DFT results

crystal & symmetry & system & functional & remark & result \\
\hline
Al$_5$Pd$_4$Co & #123 & - & HISS & - & electronic density of states near the Fermi level (within about 0.2 eV) 0.231 states/eV per atom; near-E$_F$ spin polarization -4.91 %; maximum spin magnetic moment on a single atom 1.595 μB \\
In$_4$Sb$_3$Se & #121 & neutral In$_\text{Sb}$ center (site 1 of 2), 32-atom cell, from the pure elements & DFT-r2SCAN & - & energy of formation -0.44 eV \\
CrInS$_3$ & #36 & freestanding sheet, 2 layers & PBEsol+DMFT & - & maximum PM-phase persistent d-shell moment 3.151 μB; maximum short-time (τ = 0) d-shell moment 3.353 μB \\
Co$_2$CsP$_2$ & #139 & (100) slab, 5.5 Å film & DFT-HSE06 & doubtful & electronic density of states near the Fermi level (within about 0.2 eV) 0.681 states/eV per atom \\
Pt$_2$Fe & - & film, in (10-10) orientation,, about 13 Å thick, with Ru for the outermost Fe & SOGGA & - & electronic density of states near the Fermi level (within about 0.2 eV) 1.053 states/eV per atom; near-E$_F$ spin polarization -2.79 %; maximum spin magnetic moment on a single atom 3.041 μB \\
Na$_3$H$_2$I & - & film, in (100) orientation,, about 9 Å thick (on the ordered crystal's own axes) & DFT (LDA) & - & valence band maximum below the vacuum level 5.05 eV \\
Pd$_2$Te$_3$ & #164 & (10-10) slab, 3.5 Å film & DFT-HSE06 & doubtful: it includes the strain energy of another functional's geometry & E$_{surf}$ 0.14 J/m^2 \\
orthorhombic ZnSiN$_2$ & #33 & As$_\text{N}$ center (site 2 of 2), 1 in 16 & DFT-r2SCAN & - & length of lattice vector a 5.364 Å; cell parameter along the b axis 6.354 Å; unit-cell parameter c 5.085 Å; average nearest-neighbor distance at the 2-coordinate dopant site 2.190 Å; per-atom volume change ΔV/V$_0$ 5.414 % \\
HfLa$_2$CaO$_6$ & #14 & (010) slab, 11.9 Å film & HISS+SOC & - & computed smallest direct gap 5.264 eV \\
MoSeTe & #186 & - & DFT-HSE06 & - & computed widest band gap in the vicinity of the Fermi level 1.157 eV; computed HOMO-LUMO gap 1.157 eV \\
Sc$_6$C$_2$PSe$_3$ & #2 & neutral V$_\text{Sc}$ center (next to 2 C, 1 P and 3 Se), 36-atom cell, from the pure elements & DFT-PBEsol & - & energy of formation 5.03 eV \\
WTi$_6$O$_{12}$ & #148 & - & DFT-PBEsol & without LO-TO splitting & highest optical phonon frequency at Γ 615 cm⁻¹ \\
FrBrCl$_3$ & #1 & neutral Br$_\text{Cl}$ center (site 4 of 6), 30-atom cell & LAK & - & computed widest band gap in the vicinity of the Fermi level 2.932 eV; computed HOMO-LUMO gap 2.932 eV \\
Ta$_2$NaKS$_6$ & #8 & - & DFT-PBEsol & - & ΔH$_f$ -1.03 eV/atom \\
Sn$_8$Cu$_5$Au$_3$ & #164 & - & DFT-r2SCAN & - & length of lattice vector a 4.227 Å; unit-cell parameter c 20.82 Å \\
SnAsTe$_3$ & - & Al$_\text{As}$ center in a sheet, 1 in 7 & DFT-r2SCAN & - & WF 5.00 eV \\